Task: estimate the r2SCAN on r2SCAN+rVV10 geometries result for a C atom (bonded to 2 N, and to Hf of the surface) of intact adsorbed 1,3-dimethylimidazol-2-ylidene on amorphous HfO2 with 6.7 OH per nm² (coverage 0.84 per nm²) (remark: one small patch, and a learned potential made the glass).
Answer: C Bader charge (ground state) 0.77 e, C Bader charge (core-hole state, incl. hole charge) -0.06 e and number of electrons gained by the adsorbate on core-hole formation from Bader analysis, which overestimates the charge transfer 0.17

Q: What does r2SCAN on r2SCAN+rVV10 geometries give for a C atom (in C2H5; bonded to 2 H and C, and to Si of the surface) of reacted AlEt3 (split into C4H10Al (on O) and C2H5 (on Si)) on amorphous SiO2 surface with Si-CH3 species at an areal density of 4.1 nm⁻² (θ = 0.69 nm⁻²) (remark: one small patch, and a learned potential made the glass; other products may be lower)?
A: The C Bader charge (ground state) is -0.68 e, the C Bader charge (core-hole state, incl. hole charge) is -1.40 e and the number of electrons gained by the adsorbate on core-hole formation from Bader analysis, which overestimates the charge transfer is 0.21.

Task: estimate the r2SCAN on r2SCAN+rVV10 geometries result for a C atom (in C2F3O2; bonded to 3 F and C) of reacted CF3COOH (split into C2F3O2 (on Al) and H (on O)) on clean α-Al2O3(0001) (θ = 0.73 nm⁻²) (remark: other products may be lower).
Answer: C Bader charge (ground state) 1.77 e

Q: What does r2SCAN on r2SCAN+rVV10 geometries give for a C atom (in C5H15N2Si; bonded to 3 H and N; one of 4 alike) of reacted SiMe2(NMe2)2 (split into C5H15N2Si (on W) and CH3 (on W)) on bare W(110) (coverage 0.88 per nm²) (remark: other products may be lower)?
A: The C Bader charge (ground state) is 0.35 e and the full span of initial-state C 1s XPS shifts within the set of like atoms (highest − lowest) is 0.65 eV.

Task: estimate the r2SCAN on r2SCAN+rVV10 geometries result for a C atom (in C4H12HfO4; bonded to 3 H and O; C-O 1.45 Å) of reacted Hf(OMe)4 (turned into C4H12FHfO4 (with F from the slab, on Si)) on β-Si3N4(0001) with 6.0 F and 6.0 NH per nm² (θ = 0.67 nm⁻²) (remark: other products may be lower).
Answer: C Bader charge (ground state) 0.40 e, C Bader charge (core-hole state, incl. hole charge) -0.61 e and number of electrons gained by the adsorbate on core-hole formation from Bader analysis, which overestimates the charge transfer 0.13

Q: What does r2SCAN on r2SCAN+rVV10 geometries give for a C atom (in CH3; bonded to 3 H, and to Ru of the surface; one of 2 alike) of reacted InMe3 (split into CH3In (on Ru) and 2 × CH3 (on Ru)) on (2×2)-O/Ru(0001) (0.25 ML, hcp hollow) (θ = 0.99 nm⁻²) (remark: other products may be lower)?
A: The C Bader charge (ground state) is -0.29 e, the C Bader charge (core-hole state, incl. hole charge) is -1.15 e and the number of electrons gained by the adsorbate on core-hole formation from Bader analysis, which overestimates the charge transfer is 0.73.

Task: estimate the r2SCAN on r2SCAN+rVV10 geometries result for a C atom (bonded to 2 H, N and C; one of 4 alike) of intact adsorbed Hf(NEtMe)4 on adsorbate-free (111) surface of CoSi2 with Si/Co/Si as its top three atomic layers (θ = 0.91 nm⁻²) (remark: the hole is probably overscreened in this small cell; a charge-transfer final state, so the main line may lie higher).
Answer: C Bader charge (core-hole state, incl. hole charge) -0.70 e and number of electrons gained by the adsorbate on core-hole formation from Bader analysis, which overestimates the charge transfer 0.62

Task: estimate the r2SCAN on r2SCAN+rVV10 geometries result for a C atom (bonded to 3 H and C; one of 3 alike) of intact adsorbed (2,4-dimethylpentadienyl)(ethylcyclopentadienyl)ruthenium on clean Mo(110) surface (θ = 0.89 nm⁻²) (remark: partly dissociated, with a bond stretched by over 18%).
Answer: C Bader charge (ground state) 0.02 e and full span of initial-state C 1s XPS shifts within the set of like atoms (highest − lowest) 0.26 eV

Q: What does r2SCAN on r2SCAN+rVV10 geometries give for a C atom (in C5H9O2; bonded to 4 C) of reacted tBuCOOH (split into C5H9O2 (on Ti) and H (on Ti)) on bare TiN(100) (coverage 0.86 per nm²) (remark: other products may be lower)?
A: The C Bader charge (ground state) is 0.07 e.

Task: estimate the r2SCAN on r2SCAN+rVV10 geometries result for a C atom (in C7H6O; bonded to H and 2 C; one of 5 alike) of reacted benzaldehyde (inserted into a surface Si-Si bond) on 2×1-reconstructed Si(100) slab with both atoms of every dimer singly Cl-terminated (θ = 0.85 nm⁻²) (remark: other products may be lower).
Answer: C Bader charge (ground state) 0.03 e, C Bader charge (core-hole state, incl. hole charge) -1.24 e, number of electrons gained by the adsorbate on core-hole formation from Bader analysis, which overestimates the charge transfer 0.15 and full span of initial-state C 1s XPS shifts within the set of like atoms (highest − lowest) 0.08 eV

Task: estimate the r2SCAN on r2SCAN+rVV10 geometries result for a C atom (in C2H6NSi; bonded to 3 H and N; one of 2 alike) of reacted SiH3(NMe2) (split into C2H6NSi (on Ir) and 3 × H (on Ir)) on clean Ir(111) surface (θ = 0.98 nm⁻²) (remark: other products may be lower; the hole is probably overscreened in this small cell; a charge-transfer final state, so the main line may lie higher).
Answer: C Bader charge (core-hole state, incl. hole charge) -0.74 e and number of electrons gained by the adsorbate on core-hole formation from Bader analysis, which overestimates the charge transfer 0.50

Task: estimate the r2SCAN on r2SCAN+rVV10 geometries result for a C atom (bonded to H and 2 C; C-C 1.39 Å; the higher in binding energy of 2 such) of gaseous trimethoxy(phenyl)silane (SiPh(OMe)3) (free gas-phase molecule).
Answer: C Bader charge (ground state) -0.01 e and C Bader charge (core-hole state, incl. hole charge) -1.23 e